Computed values

- IrPt2 (P-3m1, #164), point defect Be_i: r2SCAN binding energy of a single interstitial Be atom -0.46 eV, relaxation volume of one Be interstitial 10.3 Å^3, change in total magnetic moment of the cell on adding one Be atom 0.00 μ_B
- TaW3 (Immm, #71), point defect Be_i: r2SCAN binding energy of a single interstitial Be atom -3.87 eV, relaxation volume of one Be interstitial 11.9 Å^3, change in total magnetic moment of the cell on adding one Be atom 0.00 μ_B
- Gd3O12Y5 (P1, #1), point defect Be_i: r2SCAN (remark: with the framework broken) binding energy of a single interstitial Be atom -2.01 eV
- N3Ti4Zn (P63/mmc, #194), point defect Be_i: r2SCAN binding energy of a single interstitial Be atom 0.84 eV, relaxation volume of one Be interstitial 1.8 Å^3, change in total magnetic moment of the cell on adding one Be atom 0.00 μ_B
- N16Zr15 (P-1, #2), point defect Be_i: r2SCAN binding energy of a single interstitial Be atom -0.06 eV, relaxation volume of one Be interstitial -1.1 Å^3, change in total magnetic moment of the cell on adding one Be atom 0.00 μ_B
- HfPd6Ti (P63/mmc, #194), point defect Be_i: r2SCAN binding energy of a single interstitial Be atom -1.18 eV, relaxation volume of one Be interstitial 11.9 Å^3, change in total magnetic moment of the cell on adding one Be atom 0.00 μ_B
- Zr5NbC5 (C2/m), interstitial Be: r2SCAN binding energy of a single interstitial Be atom -1.26 eV, relaxation volume of one Be interstitial 6.3 Å^3, change in total magnetic moment of the cell on adding one Be atom 0.00 μ_B
- gamma-Nb4N3 (I4/mmm), interstitial Be: r2SCAN (remark: sensitive to the k-mesh) binding energy of a single interstitial Be atom -1.16 eV
- N6Sc5Ti (C2/m, #12), point defect Be_i: r2SCAN binding energy of a single interstitial Be atom -3.21 eV, relaxation volume of one Be interstitial 8.1 Å^3, change in total magnetic moment of the cell on adding one Be atom 0.00 μ_B
- MgZn4Te5 (P3m1), interstitial Be: r²SCAN+rVV10 (remark: with the framework broken) binding energy of a single interstitial Be atom -2.39 eV
- C3Ti2V2 (C2/m, #12), point defect Be_i: r2SCAN binding energy of a single interstitial Be atom -1.76 eV, relaxation volume of one Be interstitial 4.9 Å^3, change in total magnetic moment of the cell on adding one Be atom 0.00 μ_B
- In2NZr6 (Fm-3m, #225), point defect Be_i: r2SCAN (remark: with a doubt in its output) binding energy of a single interstitial Be atom -0.63 eV
- Au12Ba2Pd5 (R-3m, #166), point defect Be_i: r2SCAN binding energy of a single interstitial Be atom 0.34 eV, relaxation volume of one Be interstitial 14.0 Å^3, change in total magnetic moment of the cell on adding one Be atom 0.00 μ_B
- scandium carbodiimide (Sc2(CN2)3) (R-3c, #167), point defect Be_i: r2SCAN (remark: with the framework broken) binding energy of a single interstitial Be atom -2.33 eV
- Co13Ir2 (P-1, #2), point defect Be_i: r2SCAN binding energy of a single interstitial Be atom -1.41 eV, relaxation volume of one Be interstitial 6.8 Å^3, change in total magnetic moment of the cell on adding one Be atom -0.92 μ_B
- CuGe64 (R-3m), interstitial Be: r2SCAN (remark: with the framework broken) binding energy of a single interstitial Be atom -2.15 eV
- Mo3Pd13 (Amm2, #38), point defect Be_i: r2SCAN binding energy of a single interstitial Be atom 0.02 eV, relaxation volume of one Be interstitial 11.1 Å^3, change in total magnetic moment of the cell on adding one Be atom 0.00 μ_B
- BaO2Sr (R-3m, #166), point defect Be_i: r2SCAN (remark: may include the filling of a band, with the framework broken) binding energy of a single interstitial Be atom -1.96 eV
- N5Zr4 (C2/m, #12), point defect Be_i: r2SCAN binding energy of a single interstitial Be atom -0.28 eV, relaxation volume of one Be interstitial 0.3 Å^3, change in total magnetic moment of the cell on adding one Be atom 0.00 μ_B
- N5Zr6 (C2/m, #12), point defect Be_i: r2SCAN binding energy of a single interstitial Be atom -1.32 eV, relaxation volume of one Be interstitial 7.5 Å^3, change in total magnetic moment of the cell on adding one Be atom 0.00 μ_B
- Si11Y8 (Imm2, #44), point defect Be_i: r2SCAN (remark: with one Si atom pushed out of its site, with the framework broken) binding energy of a single interstitial Be atom 0.30 eV
- calcium orthostannate (Ca2SnO4) (Pbam, #55), point defect Be_i: r2SCAN (remark: with the framework broken) binding energy of a single interstitial Be atom -1.01 eV
- HfTaN (P4/nmm), interstitial Be: r2SCAN (remark: with one N atom pushed out of its site, with the framework broken) binding energy of a single interstitial Be atom -3.52 eV
- AlNY3 (Pm-3m, #221), point defect Be_i: r2SCAN binding energy of a single interstitial Be atom -2.19 eV, relaxation volume of one Be interstitial 11.1 Å^3, change in total magnetic moment of the cell on adding one Be atom 0.00 μ_B
- monoclinic cobalt monogermanide, point defect Be_i: r2SCAN binding energy of a single interstitial Be atom -0.21 eV, relaxation volume of one Be interstitial 3.9 Å^3, change in total magnetic moment of the cell on adding one Be atom 0.00 μ_B
- Pd8Cu2In (C2/m), interstitial Be: r2SCAN binding energy of a single interstitial Be atom 0.26 eV, relaxation volume of one Be interstitial 11.0 Å^3, change in total magnetic moment of the cell on adding one Be atom 0.00 μ_B
- BaGeNi (Pnma, #62), point defect Be_i: r2SCAN (remark: with one Ni atom pushed out of its site, with the framework broken) binding energy of a single interstitial Be atom -1.02 eV
- B6Nb2Ti3 (Cmmm, #65), point defect Be_i: r2SCAN (remark: with one B atom pushed out of its site, with the framework broken) binding energy of a single interstitial Be atom -3.42 eV
- iron trigallide (FeGa3) (P42/mnm, #136), point defect Be_i: r2SCAN (remark: may include the filling of a band) binding energy of a single interstitial Be atom -1.41 eV
- AlN2Zr4 (Cmcm, #63), point defect Be_i: r2SCAN binding energy of a single interstitial Be atom -2.65 eV, relaxation volume of one Be interstitial 9.0 Å^3, change in total magnetic moment of the cell on adding one Be atom 0.00 μ_B
- CdGe2Na2Se6 (Cc, #9), point defect Be_i: r²SCAN+rVV10 binding energy of a single interstitial Be atom -0.05 eV, relaxation volume of one Be interstitial 5.4 Å^3, change in total magnetic moment of the cell on adding one Be atom 0.00 μ_B
- HfTi2N4 (Cmcm), interstitial Be: r2SCAN binding energy of a single interstitial Be atom 2.95 eV, relaxation volume of one Be interstitial 3.4 Å^3, change in total magnetic moment of the cell on adding one Be atom 0.00 μ_B